Computed values

Calculations on a sheet of Co2AsI (on the lattice of Fe2AsI) with rSCAN yield an electronic DOS in a window of about ±0.2 eV centered on the Fermi energy of 0.945 states/eV per atom.

With PBE, we obtain for Ta<sub>3</sub>Nb<sub>3</sub>Pb<sub>2</sub> (space group R32, no. 155) an electronic DOS in a window of about ±0.2 eV centered on the Fermi energy of 1.228 states/eV per atom.

Calculations on PtCuAl<sub>4</sub> (space group P4/mmm, no. 123) (P = 2.5 GPa) with PBEsol yield an electronic DOS in a window of about ±0.2 eV centered on the Fermi energy of 0.352 states/eV per atom.

Calculations on C54 TiSi2 (space group Fddd) (+1.5% uniaxial strain along [100], other dimensions held) with PBE yield an electronic DOS in a window of about ±0.2 eV centered on the Fermi energy of 0.376 states/eV per atom, a total energy per atom referenced to zero strain of 2.617 meV atom⁻¹ and an axial stress under uniaxial loading (tensile positive) of 4.373 GPa.